HSE06 run on IGZO in P2/m, No. 10, In vacancy, with its cations ordered, in its lowest form at each charge (remark: a doubtful state; the supercell may bias an open shell's anisotropy; a charge isn't stable at this strain; not checked against measurements) finished: defect level E(0/-2) − E_v, (001) biaxial strain of -2% = 1.547 eV
HSE06 run on wurtzite gallium(III) nitride in P6₃mc, No. 186, Cu replacing Ga, in its lowest form at each charge (remark: a doubtful electronic state; it may have changed its form; not checked against measurements) finished: defect level E(0/-1) − E_v, (001) biaxial strain of -2% = 1.130 eV